Q: What does r2SCAN and r2SCAN+rVV10 give for AlPSe4 (P-42c, no. 112)?
A: The highest polar LO phonon frequency is 480 1/cm.

Q: What does DFT-r2SCAN give for K2Cd2O3 (P21/c, no. 14) (temperature: 300 K)?
A: The median mean free path Λ of thermal energy carriers is 1.3 nm, the median heat-carrier speed is 1.6 km s⁻¹ and the median lifetime of the phonons responsible for heat conduction is 0.95 ps.